First-principles data

Q: What does r2SCAN+rVV10 give for Y₆SnSe₄ [Cmcm]?
A: The average partial charge on yttrium by Bader partitioning is 1.50 e, the average partial charge on tin by Bader partitioning is -2.39 e and the average partial charge on selenium by Bader partitioning is -1.66 e.

Task: estimate the r2SCAN+rVV10 result for ZnIn₂Se₄ [Fd-3m].
Answer: shortest Zn–Se bond length 2.48 Å and shortest In–Se bond length 2.74 Å

Q: What does DFT (r2SCAN) give for NdRu2B2 [Fddd]?
A: The shortest Ru–B bond length is 2.08 Å and the shortest Nd–B bond length is 2.90 Å.

Q: What does hybrid DFT (HSE06) give for AgBiCoF₆ [P-31c]?
A: The maximum absolute local magnetic moment on Co (atomic-sphere integration) is 2.66 μB.

Task: estimate the DFT (r2SCAN) result for FeNi₁₄Ir [Amm2].
Answer: magnitude of the spin contribution to the iron magnetic moment in the presence of SOC 3.12 μB, magnitude of the spin contribution to the iridium magnetic moment in the presence of SOC 0.63 μB and total ms (with SOC) 14.14 μB per formula unit

Task: estimate the DFT (r2SCAN) result for Ta4Cr2Al3C3 [C2/c].
Answer: E_f -0.4 eV/atom

Q: What does DFT (r2SCAN) give for Ca₄Au₅In [P4/mmm]?
A: The σ_abs/V for a small spherical nanoparticle in water at λ = 400–700 nm is 31 μm²/μm³ and the σ_abs/V for a small spherical nanoparticle in water at λ = 700–1350 nm is 4.3 μm²/μm³.

Q: What does r2SCAN+rVV10 give for La₅Y₃P₈ [R-3m]?
A: The free-carrier plasma frequency is 0.65 eV, the square root of the mean-square Fermi velocity is 3.01 ×10⁵ m/s, the ρλ is 394 ×10⁻¹⁶ Ω m², the smallest principal plasma frequency is 0.64 eV, the maximum plasma frequency is 0.65 eV and the ρλ along the most favorable axis is 391 ×10⁻¹⁶ Ω m².

Task: estimate the r2SCAN+rVV10 result for Cs₂LiScSb₂ [Ibam].
Answer: average Bader volume per Cs atom 41.8 Å3, average Bader volume per Li atom 4.5 Å3, average Bader volume per Sc atom 13.8 Å3 and average Bader volume per Sb atom 58.3 Å3

Q: What does r2SCAN shifted to the HSE06 gap give for GdSb₂O₄Cl [P4/mmm]?
A: The ordinary refractive index at 589 nm is 2.48 and the RI at 589 nm (along c) is 2.41.

Task: estimate the DFT (r2SCAN) result for Zr₄C₂BiAs [P-6m2].
Answer: Im ε_inter at ħω = 0.5 eV 51, Im ε_inter at ħω = 0.75 eV 43, Im ε_inter at ħω = 1 eV 46, Im ε_inter at ħω = 1.25 eV 33, Im ε_inter at ħω = 1.5 eV 24 and Im ε_inter at ħω = 2 eV 16

Q: What does DFT (r2SCAN) give for TaNb5Pt2 [P-4m2]?
A: The dip position in the reflection spectrum is 600 nm and the reflectance at the dip minimum is 63 %.

Task: estimate the DFT (r2SCAN) result for K₂LiIrF₆ [Fm-3m].
Answer: density-of-states mass of conduction electrons 5.8 m_e, NC (300 K) 3.5e+20 cm^-3, E_CB2 − E_CB1 0.33 eV, mh* 6.6 m_e, density-of-states mass md* for holes 24 m_e and NV (300 K) 2.9e+21 cm^-3

Task: estimate the DFT (r2SCAN) result for Ba6Au2Al [Immm].
Answer: mean atomic volume 42 Å3/atom

Q: What does DFT (r2SCAN) give for BaCr2S3 [Cmcm]?
A: The C11 is 60.6 GPa, the C12 is 28.3 GPa, the C13 is 29.3 GPa, the C22 is 40.9 GPa, the C23 is 22.0 GPa and the C33 is 89.5 GPa.

Task: estimate the r2SCAN + spin-orbit coupling result for 4H-ZnSe.
Answer: energy separation between the VBM and the split-off band 0.37 eV, SOC-induced valence-band spin splitting 0.00 meV and conduction-band spin splitting 0.00 meV

Q: What does hybrid DFT (HSE06) give for MgV₂O₂F₆ [P1]?
A: The calculated direct gap Eg^dir is 2.80 eV.

Q: What does r2SCAN+U give for FrNiPdF5 [Imma]?
A: The energy above the convex hull is 0.0 meV per atom, the ρ is 6.03 g/cm^3 and the heat of formation with spin-orbit effects included is -2.190 eV/atom.

Task: estimate the DFT (r2SCAN) result for SrYPt₂Ga₂ [P-3m1].
Answer: density of states at the Fermi level 0.53 per eV per atom

Task: estimate the DFT (r2SCAN) result for Ca₂Au₂GaAl₃ [Cm].
Answer: resistivity–mean free path product along the worst axis 30.5 ×10⁻¹⁶ Ω m²

Task: estimate the DFT (r2SCAN) result for Ag7Au4Sb [C2/m].
Answer: L* value 90, CIELAB a* -2, b* 10 and colour coordinate C* (CIELAB) 10

Q: What does r2SCAN+rVV10 give for C₈H₈N₈S₂Zn [P-1]?
A: The average partial charge on zinc by Bader partitioning is 1.32 e, the average partial charge on carbon by Bader partitioning is 0.75 e, the average partial charge on nitrogen by Bader partitioning is -1.11 e, the average partial charge on hydrogen by Bader partitioning is 0.14 e and the average partial charge on sulfur by Bader partitioning is 0.23 e.

Task: estimate the DFT (r2SCAN) result for Na₂ZnGe [Cmcm].
Answer: C44 32.8 GPa, C55 14.6 GPa and C66 10.2 GPa

Q: What does r2SCAN+rVV10 shifted to the HSE06 gap give for CuAsCl [R-3m]?
A: The n∞ is 2.99, the electronic dielectric constant is 8.95, the index of refraction at 589 nm is 2.84, the zero-frequency electronic birefringence Δn(0) is 0.162, the birefringence at 589 nm is 0.731 and the photon energy at which the direct absorption coefficient reaches 1 μm⁻¹ is 1.09 eV.

Q: What does r2SCAN+U give for AgMn4O8 [C2/m]?
A: The resistivity–mean free path product along the worst axis is 110 ×10⁻¹⁶ Ω m² and the spin polarization of the current is 100 %.

Q: What does r2SCAN+rVV10 give for Ba4AgGa [P4/mmm]?
A: The logarithmic volume derivative of the magnetic moment is 0.27 and the bulk modulus is 16.4 GPa.

Task: estimate the hybrid DFT (HSE06) result for K₂US₃ [C2/m].
Answer: calculated direct gap Eg^dir 2.47 eV

Task: estimate the DFT (r2SCAN) result for MnFe₆Al₃ [P2₁/m].
Answer: modulus of elasticity in shear 66.8 GPa, Young's modulus 171 GPa, Poisson ratio (ν) 0.28, ρ 6.24 g/cm^3, bulk modulus 130 GPa and elastic anisotropy (universal index) 5.1

Task: estimate the DFT (r2SCAN) result for PdGa₃ [Pnma].
Answer: Pd 4d electron count per atom (filled states) 9.2, centroid of the occupied Pd 4d PDOS (EF = 0) -4.41 eV, Ga 4s electron count per atom (filled states) 1.1, centroid of the occupied Ga 4s PDOS (EF = 0) -6.66 eV, Ga 4p electron count per atom (filled states) 2.0 and centroid of the occupied Ga 4p PDOS (EF = 0) -4.23 eV

Task: estimate the r2SCAN shifted to the HSE06 gap result for Sr₃Te₂O₉ [P6₃/mmc].
Answer: n∞ 1.85, electronic dielectric constant 3.43, index of refraction at 589 nm 1.88, zero-frequency electronic birefringence Δn(0) 0.015, birefringence at 589 nm 0.016 and V-number 44

Task: estimate the DFT (r2SCAN) result for La₈CoRu₂ [C2/m].
Answer: σ_abs/V for a small spherical nanoparticle in water at λ = 400–700 nm 17 μm²/μm³ and σ_abs/V for a small spherical nanoparticle in water at λ = 700–1350 nm 4.6 μm²/μm³

Task: estimate the DFT (r2SCAN) result for Nb₂PdSn [P2₁/m].
Answer: density of states at the Fermi level with spin-orbit coupling 0.55 per eV per atom